pristine Ge(100) in the p(2×2) buckled-dimer reconstruction after an uptake of 6.3 F atoms nm⁻², recoil ejection of F from the surface, 1.28 nm² slab at 0 K, outermost F with 1 bond to substrate Ge, launched at 5.165 eV along the outward normal, single run
functional: r2SCAN molecular dynamics
surface-normal KE of F (t = 7.84 fs): 3.71 eV
surface-normal KE of F (t = 17.69 fs): 2.08 eV
surface-normal KE of F (t = 30.83 fs): 1.14 eV
surface-normal KE of F (t = 47.7 fs): 0.70 eV
surface-normal KE of F (t = 67.21 fs): 0.50 eV